Simulation summary

Q: What does r²SCAN+rVV10 give for orthorhombic KOCN (space group Ima2)?
A: The volumetric mass density is 2.18 g/cm3 and the cohesive energy is 5.19 eV/atom.

Task: estimate the r²SCAN+rVV10 result for orthorhombic GaSCl (space group Pnma).
Answer: volumetric mass density 2.96 g/cm3, energy relative to the most stable decomposition products 41 meV/atom and cohesive energy 3.52 eV/atom

Q: What does r²SCAN+rVV10 give for trigonal InTeBr (space group P3m1)?
A: The volumetric mass density is 4.83 g/cm3 and the cohesive energy is 2.86 eV/atom.

Task: estimate the r2SCAN result for Cs2ZrSCl4 (space group P4/mmm).
Answer: volumetric mass density 3.14 g/cm3, energy relative to the most stable decomposition products 12 meV/atom and cohesive energy 4.10 eV/atom